Computed values

In₃La₂SnTe₆ (C2/m, #12) by r²SCAN+rVV10 → Te 5p-band center vs. E_F (occupied states) -2.44 eV
BCMn₂Zr (Cmcm, #63) by DFT (r2SCAN) → intensity reflection coefficient at 450 nm 51 %, intensity reflection coefficient at 550 nm 55 %, intensity reflection coefficient at 633 nm 56 %, intensity reflection coefficient at 650 nm 56 %
Al₅Ni₂ (C2/c, #15) by DFT (r2SCAN) → real part of the dielectric constant at a wavelength of 633 nm -0.77, imaginary part of the relative permittivity at 633 nm 36
C3H3BrN2 (P21/c) by r²SCAN+rVV10 shifted to the HSE06 gap → long-wavelength index of refraction 1.75, high-frequency dielectric constant 3.05, n(589 nm) 1.78, birefringence in the long-wavelength limit 0.251, refractive-index anisotropy at 589 nm 0.269, ν_d 35